Computed values

BiScSb$_2$Te$_6$ (Pm, #6); PBE+D3(BJ) (remark: doubtful); electron band mass: 0.26 m_0
Sn$_2$SiGeO$_8$ (C2, #5); PW91; electron band mass: 0.46 m_0
Ca2WMoO8 (I-4); r²SCAN (remark: doubtful); electron band mass: 3.94 m_0
SnGeSi$_{10}$ (Pm, #6); r²SCAN; electron band mass: 0.26 m_0
CdZn3O4 (Cm); GGA-PBEsol (remark: doubtful: the gap is so narrow that the bands may be inverted); electron band mass: 0.07 m_0
Sb2Se3 (Pnma), sheet, 1 layer; LDA; electron band mass: 0.12 m_0
Al$_6$As$_2$PSb$_3$ (P31m, #157); GGA-PBEsol (remark: doubtful: the gap is so narrow that the bands may be inverted); electron band mass: 0.12 m_0
HfGeSi4N8 (Pm); GGA-PBEsol; electron band mass: 0.65 m_0
KRbMn2F6 (Fm-3m); GGA-PBEsol (remark: not the ground state); electron band mass: 0.47 m_0
BiAsSe$_2$Te (R3m, #160), atomically thin sheet, 3 layers; LDA; electron band mass: 0.09 m_0
Sn$_3$SSe$_5$ (Cm, #8), atomically thin sheet, 4 layers; LDA (remark: doubtful); electron band mass: 0.36 m_0
SnSiO$_4$ (C222$_1$, #20); GGA-PBE; electron band mass: 0.58 m_0